Calculated properties

intermetallic SrLiBi (space group P-6m2, hexagonal) by DFT (PBEsol) => single-crystal elastic constant C33 63.91 GPa, single-crystal elastic constant C44 14.13 GPa, Hill-averaged Poisson ratio 0.217, longitudinal acoustic velocity (polycrystalline average) 3.211 km/s, transverse acoustic velocity v$_T$ in polycrystalline form 1.930 km/s, θ$_D$ from elastic constants 205.8 K
BaBi$_4$O$_6$Br$_2$ (space group I4/mmm, tetragonal) by r²SCAN+D3(BJ) => single-crystal elastic constant C33 36.48 GPa, single-crystal elastic constant C44 22.76 GPa, Hill-averaged Poisson ratio 0.240
titanium gallium carbide Ti$_6$Ga$_2$C (space group P4/mmm, tetragonal) by DFT (PBEsol) => single-crystal elastic constant C33 200.4 GPa, single-crystal elastic constant C44 86.50 GPa, Hill-averaged Poisson ratio 0.258, longitudinal acoustic velocity (polycrystalline average) 6.753 km/s, transverse acoustic velocity v$_T$ in polycrystalline form 3.855 km/s, θ$_D$ from elastic constants 520.2 K
intermetallic Nb$_{10}$Pb$_7$ (space group P-31m, trigonal) by DFT (PBEsol) => single-crystal elastic constant C33 133.9 GPa, single-crystal elastic constant C44 58.10 GPa, Hill-averaged Poisson ratio 0.323, longitudinal acoustic velocity (polycrystalline average) 3.976 km/s, transverse acoustic velocity v$_T$ in polycrystalline form 2.031 km/s, θ$_D$ from elastic constants 247.1 K
V$_4$Fe$_2$NiPtSn$_4$ (space group I-4, tetragonal), constrained to the Nb$_4$Fe$_2$NiPtSn$_4$ lattice by DFT (PBEsol) => single-crystal elastic constant C33 188.5 GPa, single-crystal elastic constant C44 29.47 GPa, Hill-averaged Poisson ratio 0.372, longitudinal acoustic velocity (polycrystalline average) 4.330 km/s, transverse acoustic velocity v$_T$ in polycrystalline form 1.952 km/s, θ$_D$ from elastic constants 250.3 K
lutetium scandium indium nitride Lu$_2$ScInN (space group P4/mmm, tetragonal), constrained to the Y$_2$ScInN lattice by DFT (r2SCAN) => single-crystal elastic constant C33 170.2 GPa, single-crystal elastic constant C44 74.39 GPa, Hill-averaged Poisson ratio 0.174, longitudinal acoustic velocity (polycrystalline average) 4.516 km/s, transverse acoustic velocity v$_T$ in polycrystalline form 2.838 km/s, θ$_D$ from elastic constants 338.2 K
ordered CsCaP$_{0.5}$As$_{0.5}$ (space group P4mm, tetragonal), constrained to the Cs$_2$Sr$_2$PAs lattice by DFT (PBEsol) => single-crystal elastic constant C33 21.13 GPa, single-crystal elastic constant C44 4.94 GPa, Hill-averaged Poisson ratio 0.220, longitudinal acoustic velocity (polycrystalline average) 2.814 km/s, transverse acoustic velocity v$_T$ in polycrystalline form 1.686 km/s, θ$_D$ from elastic constants 164.2 K
InGaWO6 (space group P-31c) by DFT (PBEsol) => single-crystal elastic constant C33 205.2 GPa, single-crystal elastic constant C44 66.61 GPa, Hill-averaged Poisson ratio 0.315, longitudinal acoustic velocity (polycrystalline average) 5.963 km/s, transverse acoustic velocity v$_T$ in polycrystalline form 3.098 km/s, θ$_D$ from elastic constants 458.3 K
ZnLi$_2$SiTe$_4$ (space group I-42m, tetragonal) by DFT (PBEsol) => single-crystal elastic constant C33 42.35 GPa, single-crystal elastic constant C44 8.73 GPa, Hill-averaged Poisson ratio 0.343, longitudinal acoustic velocity (polycrystalline average) 3.223 km/s, transverse acoustic velocity v$_T$ in polycrystalline form 1.575 km/s, θ$_D$ from elastic constants 172.9 K
lithium barium chromium oxide Li$_2$BaCrO$_4$ (space group I-42m, tetragonal) by DFT (PBEsol) => single-crystal elastic constant C33 118.4 GPa, single-crystal elastic constant C44 22.91 GPa, highest spin moment of any atom 1.543 Bohr magnetons, Hill-averaged Poisson ratio 0.340, longitudinal acoustic velocity (polycrystalline average) 5.317 km/s, transverse acoustic velocity v$_T$ in polycrystalline form 2.620 km/s
YScCS (space group P6$_3$mc, hexagonal) by DFT (r2SCAN) => single-crystal elastic constant C33 259.2 GPa, single-crystal elastic constant C44 81.47 GPa, Hill-averaged Poisson ratio 0.220, longitudinal acoustic velocity (polycrystalline average) 7.352 km/s, transverse acoustic velocity v$_T$ in polycrystalline form 4.406 km/s, θ$_D$ from elastic constants 561.5 K
CdHfN2 (space group I41/amd) by WC => single-crystal elastic constant C33 215.2 GPa, single-crystal elastic constant C44 101.5 GPa, Hill-averaged Poisson ratio 0.291, longitudinal acoustic velocity (polycrystalline average) 5.473 km/s, transverse acoustic velocity v$_T$ in polycrystalline form 2.973 km/s, θ$_D$ from elastic constants 424.9 K
AgCuAlInTe$_4$ (space group I-4, tetragonal) by DFT (r2SCAN) => single-crystal elastic constant C33 64.05 GPa, single-crystal elastic constant C44 26.55 GPa, Hill-averaged Poisson ratio 0.324, longitudinal acoustic velocity (polycrystalline average) 3.654 km/s, transverse acoustic velocity v$_T$ in polycrystalline form 1.866 km/s, θ$_D$ from elastic constants 199.4 K
K$_5$AuO$_2$Se (space group P4/mmm, tetragonal) by DFT (PBEsol) => single-crystal elastic constant C33 71.86 GPa, single-crystal elastic constant C44 7.74 GPa, Hill-averaged Poisson ratio 0.298, longitudinal acoustic velocity (polycrystalline average) 3.598 km/s, transverse acoustic velocity v$_T$ in polycrystalline form 1.930 km/s, θ$_D$ from elastic constants 211.7 K
palladium lead fluoride PdPbF$_6$ (space group R-3m, rhombohedral) by DFT (r2SCAN) => single-crystal elastic constant C33 151.0 GPa, single-crystal elastic constant C44 25.58 GPa, Hill-averaged Poisson ratio 0.358, longitudinal acoustic velocity (polycrystalline average) 3.872 km/s, transverse acoustic velocity v$_T$ in polycrystalline form 1.820 km/s, θ$_D$ from elastic constants 257.2 K
intermetallic YRu$_2$Cd$_3$ (space group P6/mmm, hexagonal) by DFT (r2SCAN) => single-crystal elastic constant C33 223.1 GPa, single-crystal elastic constant C44 47.00 GPa, Hill-averaged Poisson ratio 0.365, longitudinal acoustic velocity (polycrystalline average) 4.279 km/s, transverse acoustic velocity v$_T$ in polycrystalline form 1.972 km/s, θ$_D$ from elastic constants 244.1 K